| formula | theory | remark | high-frequency dielectric constant | zero-frequency dielectric constant |
|---|---|---|---|---|
| amorphous Ta42Hf30Sr15Zr13 oxide | r2SCAN+rVV10 | a learned potential made the glass | 4.13 | 18.4 |
| amorphous Si72Y28 oxynitride with 10% N | r2SCAN+rVV10 | a learned potential made the glass | 2.89 | 8.63 |
| amorphous Al68Lu32 oxide | r2SCAN+rVV10 | a learned potential made the glass | 3.20 | 11.4 |
| amorphous aluminum silicon titanium barium oxide (Al₀.₄₇Si₀.₃₅Ti₀.₁₁Ba₀.₀₇O₁.₆₉₅) | r2SCAN+rVV10 | a learned potential made the glass | 2.74 | 7.74 |
| amorphous zinc gallium aluminum zirconium oxide (Zn₀.₅₂Ga₀.₂₄Al₀.₁₇Zr₀.₀₇O₁.₂₇₅) | r2SCAN+rVV10 | a learned potential made the glass | 3.68 | 12.5 |
| amorphous indium hafnium aluminum oxide (In₀.₅₇Hf₀.₂₅Al₀.₁₈O₁.₆₂₅) | r2SCAN+rVV10 | a learned potential made the glass | 4.02 | 15.5 |
| amorphous Ti-Ta-O (cation ratio Ti:Ta = 89:11) | r2SCAN+rVV10 | a learned potential made the glass | 5.53 | 30.9 |
| amorphous Ti-Al-O (cation ratio Ti:Al = 83:17) | r2SCAN+rVV10 | a learned potential made the glass | 5.23 | 25.4 |
| amorphous Se-Ge-In (36 at.% Ge and 5 at.% In, balance Se) | r2SCAN+rVV10 | a learned potential made the glass | 8.24 | 15.5 |
| amorphous Si50B35P15 oxide | r2SCAN+rVV10 | a learned potential made the glass | 2.19 | 3.99 |
| amorphous Al₂₀.₁Si₂₀.₁O₃₈.₉N₂₀.₉ | r2SCAN+rVV10 | a learned potential made the glass | 3.10 | 7.93 |
| amorphous (Hf₀.₈₈Si₀.₁₂)O₂ | r2SCAN+rVV10 | a learned potential made the glass | 4.15 | 17.7 |
| amorphous silicon titanium lithium oxide (Si₀.₆₇Ti₀.₂Li₀.₁₃O₁.₈₀₅) | r2SCAN+rVV10 | a learned potential made the glass | 2.63 | 6.16 |
| amorphous Hf₁₄.₇Y₈.₅Al₇.₇Zr₅.₉O₅₈.₈N₄.₄ | r2SCAN+rVV10 | a learned potential made the glass | 4.27 | 19.6 |
| amorphous Sb-Te-Si (37 at.% Te and 20 at.% Si, balance Sb) | r2SCAN+rVV10 | a learned potential made the glass | 18.0 | 28.3 |
| amorphous Hf54Si24Sr11Zr11 oxide | r2SCAN+rVV10 | a learned potential made the glass | 3.68 | 15.2 |